Simulation summary

| formula | system | theory | remark | result |
|---|---|---|---|---|
| amorphous hydrogenated silicon carbonitride (a-SiCN:H) containing 21 at.% hydrogen (Si46N32C26H28 model) | reaction Si-H + H2 → Si-H + H2 of one molecule with one Si-H bond, at one 1.47 Å bond picked for a low transition state, with the attacked Si bonded to 1 H, 2 N and 1 C, and the leaving H to 1 Si, in the product | r²SCAN+rVV10 | the glass is a bond-switching model | Bader charge of the attacked Si 2.86 e; Bader charge of the molecule's attacking H -0.67 e |
| a-SiOCN containing 11 at.% H (Si40O40N18C10H14 cell) | reaction Si-O + H2S → Si-SH + H-O of one molecule with one Si-O bond, product state for one 1.63 Å Si–O bond chosen for a low-energy transition state, attacked Si bonded to 4 O, leaving O bonded to 2 Si with a bond angle of 144° | r²SCAN+rVV10 | the glass is a bond-switching model | Bader charge of the attacked Si 3.13 e; Bader charge of the leaving O -1.46 e; Bader charge of the molecule's S -0.69 e; Bader charge of the transferred H 0.63 e |
| organosilicate glass (SiCOH) with one methyl group to three Si (modelled as Si30C10O55H30) | reaction Si-O + HBr → Si-Br + H-O of one molecule with one Si-O bond, at one 1.63 Å bond picked as typical, with the attacked Si bonded to 3 O and 1 C, and the leaving O to 2 Si at an angle of 144° to the bond, before the molecule comes | r²SCAN+rVV10 | the glass is a bond-switching model | Bader charge of the attacked Si 3.15 e; Bader charge of the leaving O -1.64 e |
| a-SiBCN containing 8 at.% H (Si28B24N54C8H10 cell) | reaction Si-N + CH3OH → Si-OCH3 + H-N of one molecule with one Si-N bond, TS for attack on Si at one typical site: 1.79 Å bond, Si with 4 N neighbors, leaving N with 3 Si neighbors, angles to the bond 114° and 132° | r²SCAN+rVV10 | the glass is a bond-switching model; other bonds change too; the attacked bond doesn't fully break | Bader charge of the attacked Si 3.06 e; Bader charge of the leaving N -2.18 e; Bader charge of the molecule's O -1.31 e; Bader charge of the transferred H 0.54 e |
| BPSG with an atomic ratio B:P:Si = 3:2:14 (modeled as Si28B6P4O75) | reaction Si-O + CH3OH → Si-OCH3 + H-O of one molecule with one Si-O bond, at one 1.64 Å bond picked for a low product, with the attacked Si bonded to 4 O, and the leaving O to 1 P and 1 Si at an angle of 137° to the bond, at the transition state | r²SCAN+rVV10 | the glass is a bond-switching model | Bader charge of the attacked Si 3.26 e; Bader charge of the leaving O -1.52 e; Bader charge of the molecule's O -1.34 e; Bader charge of the transferred H 0.68 e |
| Si40C44H60 model of a-SiC:H at 42 at% H | reaction Si-Si + H2S → Si-SH + H-Si of one molecule with one Si-Si bond, reactants, molecule in place by a typical 2.47 Å Si–Si bond, attacked Si bonded to 3 C and 1 Si, the Si that leaves bonded to 3 C and 1 Si at 101°, 110° and 119° to the bond | r²SCAN+rVV10 | the glass is a bond-switching model | Bader charge of the attacked Si 2.10 e; Bader charge of the leaving Si 1.95 e; Bader charge of the molecule's S -0.12 e; Bader charge of the transferred H 0.03 e |
| a-Hf2Si2O5N2 | reaction Si-N + HBr → Si-Br + H-N of one molecule with one Si-N bond, at one 1.78 Å bond picked for a low transition state, with the attacked Si bonded to 2 O and 2 N, and the leaving N to 1 Si and 3 Hf at angles of 98°, 112° and 136° to the bond, with the molecule beside it, before it reacts | r²SCAN+rVV10 | a learned potential made the glass; other bonds change too | Bader charge of the attacked Si 3.15 e; Bader charge of the leaving N -1.99 e; Bader charge of the molecule's Br -0.20 e; Bader charge of the transferred H 0.24 e |
| hydrogen-free silicon oxycarbide glass with 9 atomic percent carbon (simulated as Si42C10O64) | reaction Si-C + H2S → Si-SH + H-C of one molecule with one Si-C bond, at one 2.05 Å bond picked for a low transition state, with the attacked Si bonded to 2 O and 2 C, and the leaving C to 4 Si at angles of 100°, 101° and 113° to the bond, at the transition state | r²SCAN+rVV10 | the glass is a bond-switching model | Bader charge of the attacked Si 2.89 e; Bader charge of the leaving C -2.59 e; Bader charge of the molecule's S -0.26 e; Bader charge of the transferred H 0.14 e |
| a-Si4O5N2 | reaction Si-N + HBr → Si-Br + H-N of one molecule with one Si-N bond, at one 1.75 Å bond picked for a low product, with the attacked Si bonded to 2 O and 2 N, and the leaving N to 3 Si at angles of 88° and 137° to the bond, at the transition state | r²SCAN+rVV10 | a learned potential made the glass | Bader charge of the attacked Si 3.17 e; Bader charge of the leaving N -2.16 e; Bader charge of the molecule's Br -0.54 e; Bader charge of the transferred H 0.38 e |